{"formula": "hexagonal As3Sc4Te", "sg": "No. 194", "case": "(10-12) facet", "xc": "DFT-r2SCAN", "surface energy γ [J/m^2]": 1.15}
{"formula": "tetragonal BiLiSe2", "sg": "No. 92", "case": "(101) facet", "xc": "DFT-r2SCAN", "surface energy γ [J/m^2]": 0.25}
{"formula": "cubic F3Fe", "sg": "No. 221", "case": "(110) facet", "xc": "r²SCAN+U", "remark": "may be polar", "surface energy γ [J/m^2]": 1.66}
{"formula": "monoclinic Ga6Rh", "sg": "No. 15", "case": "(010) facet", "xc": "DFT-r2SCAN", "surface energy γ [J/m^2]": 0.73}